Computed values

RuNi2Si6 (Immm), neutral Si-on-Ni antisite, 36-atom cell by r2SCAN -> density of states within about 0.4 eV of the Fermi level 0.206 states/eV per atom
(10-10)-oriented CoNi2Si6 surface (P-3m1, trigonal), 6.6 Å film by LDA (remark: doubtful: it includes the strain energy of another functional's geometry) -> surface energy 2.01 J/m2
Si4SnGe3 (Pm) by PBEsol -> volume 23.3 Å³/atom
NiH (Fm-3m, cubic) by MACE-MPA-0 (machine-learned potential) -> formation energy -0.09 eV/atom [expt.: formation enthalpy = -4.4 kJ/mol]
Mg4Al3InP4O20 (P1, triclinic) by PBEsol -> mean distance from In to its 4 nearest neighbours 2.014 Å
SnCu, (10-10) surface slab, about 7 Å thick, with Al for the outermost Sn by PBE (remark: doubtful) -> density of states within about 0.2 eV of the Fermi level 0.383 states/eV per atom
Sn3SSe5 (Cm) by LDA (remark: doubtful) -> hole mass (harmonic mean over directions) 0.430 m_e
(001)-oriented Ni3Al4 surface (C2/m, monoclinic), 4.6 Å film by PBE -> mean distance to the nearest neighbour 2.375 Å, distance between the film's outermost nuclei 2.980 Å, shortest distance between two atoms 2.362 Å